{"formula": "α-cristobalite SiO2(101) surface with 4.9 single silanol groups per nm²", "case": "loss peak (mostly the symmetric C-H stretch of CH3 bonded to Si) in the infrared difference spectrum (after less before, reacting groups only, field normal to the surface, 20 cm-1 line width) of the step O-SiMe3* + GaMe3 → O-GaMe2* + SiMe4 (earlier: SiMe3(NMe2) binds at O-H and loses NMe2 as HNMe2), cell covering 1.6 square nanometres", "xc": "r2SCAN+rVV10", "remark": "such values missed their lab check in r2SCAN+rVV10; the product may have lower forms", "harmonic wavenumber [cm-1]": 3007}